Calculated properties

## InAlSeTe, free-standing 2D crystal
PBE0@PBE results
remark: doubtful
electron affinity χ: 3.79 eV

## ordered Hf0.5Ti0.5O2 (Pc, #7), (010) face, 14.8 Å film
LDA results
electron affinity χ: 4.62 eV

## ordered AlAs0.5Sb0.5 (R3m, #160), (11-20) face, 12.7 Å film
TPSS results
electron affinity χ: 4.24 eV

## NaBaP (P-62m, #189), (10-10) face, 6.8 Å film
r2SCAN+D3(BJ)-ATM results
electron affinity χ: 1.77 eV

## ordered Sn0.5Ge0.5Se (Pmc21, #26), free-standing 2D crystal, 3 layers
rev-vdW-DF2 results
remark: doubtful
electron affinity χ: 4.48 eV

## GeSb2Te4 (R3m), sheet, 1 layer
LDA results
remark: doubtful
electron affinity χ: 4.91 eV

## Hf3ZrSeS7, sheet
PBE0@PBE results
electron affinity χ: 4.37 eV

## Zn2AsBr (R3m, #160), (11-20) face, 4.0 Å film
r2SCAN+rVV10 results
electron affinity χ: 3.18 eV

## wurtzite AlN (P63mc), (11-20) surface, 4.7 Å film
PBE results
electron affinity χ: 3.33 eV
measured: AlN (P63mc): electron affinity 1.9 eV

## W3S4Se2 (Cm, #8), free-standing 2D crystal, 2 layers
PBE results
remark: doubtful
electron affinity χ: 4.48 eV

## Ga2CO (R3m, #160), (11-20) face, 6.6 Å film
WC results
electron affinity χ: 4.94 eV

## digallium trisulfide (Imm2, #44), (100) face, 3.6 Å film
HSE06 results
electron affinity χ: 3.10 eV